Simulation summary

According to the study of doping limits (r2SCAN, against HSE06's band edges), TcGaSi [I4mm] has an n-type Fermi-level limit below E$_{C}$ of 0.22 eV, a p-type Fermi level limit above E$_{v}$ of 0.47 eV and a larger of the n-type and p-type doping limits of 0.47 eV. According to r2SCAN+rVV10, ZrSnO$_{3}$ [R-3] has a formation energy from the elements of -2.70 eV/atom. According to r2SCAN meta-GGA, SrLaAl4 [R-3m] has a crystallographic density D$_{x}$ of 4.06 g/cm^3, a decomposition energy (negative if stable) of 6 meV per atom, a cohesive energy E$_{c}$ of 3.77 eV/atom and a density of states at the Fermi level of 0.46 per eV per atom. At the r2SCAN+rVV10 level, arsenic triselenide (As$_{2}$Se$_{3}$) [R-3m] (no spin) shows a crystallographic density D$_{x}$ of 5.56 g/cm^3 and a cohesive energy E$_{c}$ of 2.94 eV/atom. Experiment gives As2Se3 (amorphous) a density of 4.62 g/cm³ (290 K). Experiment gives As2Se3 (phase not stated) a cohesive energy of 2.93 eV per atom (heats of formation). According to r2SCAN, against HSE06's band edges, Zr$_\text{Mo}$ in Y$_{6}$MoO$_{12}$ [R-3] has a trap depth of the deepest defect level, relative to the nearest band edge of 1.04 eV. At the r2SCAN meta-GGA level, the (210) surface of Th$_{2}$Al$_{2}$C$_{3}$ [Pnnm] shows a work function of 3.18 eV. According to r2SCAN, against HSE06's band edges, H$_\text{i}$ in K$_{3}$AuSn$_{4}$ [Pmmn] has a depth of the donor charge transition level from the CBM of 0.17 eV, a trap depth of the deepest defect level, relative to the nearest band edge of 0.17 eV, an acceptor ionisation energy (E$_{A}$ − E$_{V}$) of 0.62 eV and a defect formation energy of interstitial hydrogen in the +1 charge state for E$_{F}$ at the top of the valence band of 0.86 eV. According to r2SCAN meta-GGA, the (10-1) surface of K$_{2}$PbTe$_{2}$ [P2$_{1}$/c] (remark: on (10−1), next to Pb and Te) has a final-state energy for H$_{2}$ dissociation onto adjacent sites (r2SCAN) of 1.08 eV. At the r2SCAN meta-GGA level, Hf$_{3}$ZrN [Cm] shows a calculated energy band gap of 0.00 eV. At the r2SCAN meta-GGA level, Lu$_{3}$Th [P6$_{3}$/mmc] shows a mean formation energy of a set of vacancies of 2.13 eV. At the r2SCAN meta-GGA level, TaZn$_{3}$ [Pm-3m] shows a mean formation energy of a set of vacancies of 2.19 eV. At the r2SCAN+rVV10 level, the (11-23) surface of HgGa4Sb4Te [R3m] shows a surface energy of 0.64 J/m². According to r2SCAN meta-GGA, Nd2O2(O2) [C2/m] has a high-frequency dielectric constant ε$_{∞}$ (r2SCAN) of 4.05. At the r2SCAN+rVV10 level, Hg$_{4}$Te$_{2}$SeS [I-42m] shows a cell volume per atom of 30.9 Å^3/atom. At the r2SCAN meta-GGA level, the (10-1) surface of Ca5ZnO6 [C2/m] shows a surface energy of 0.74 J/m². According to r2SCAN meta-GGA, TbPt2Al [P63/mmc] has a cell volume per atom of 18.7 Å^3/atom. According to RPBE, the (211) surface of Ta3Sb [Pm-3n] (slab: large) has a RPBE adsorption energy of H of -0.77 eV. According to r2SCAN meta-GGA, LaPdSi3 [I4mm] has a crystallographic density D$_{x}$ of 5.95 g/cm^3, a decomposition energy (negative if stable) of 5 meV per atom, a cohesive energy E$_{c}$ of 5.13 eV/atom and a density of states at the Fermi level of 0.25 per eV per atom. At the r2SCAN+U level, pyrochlore Lu2V2O7 [Fd-3m] shows a Young modulus of 263 GPa. According to r2SCAN+rVV10, the (10-14) surface of ordered NaBr$_{0.5}$Cl$_{0.5}$ [R-3m] has a surface energy of 0.25 J/m². At the HSE06 with spin-orbit coupling level, Rb3InSb2 [Ibam] shows an offset of the lowest direct bandgap above the fundamental bandgap (HSE06 hybrid functional with spin–orbit interaction) of 0.00 eV and a SOC-induced band gap narrowing (HSE06) of 0.12 eV. At the r2SCAN meta-GGA level, LiRh$_{2}$Zn$_{3}$ [Cmmm] shows a G of 56 GPa and a Young modulus of 148 GPa. At the DFT (PBEsol) level, ScCo$_{2}$Ga$_{3}$ [P6/mmm] shows a total magnetic moment per atom of 0.00 μB/atom. At the r2SCAN+rVV10 level, Sc$_{3}$CuSi$_{2}$ [Pnma] shows a formation energy from the elements of -0.71 eV/atom.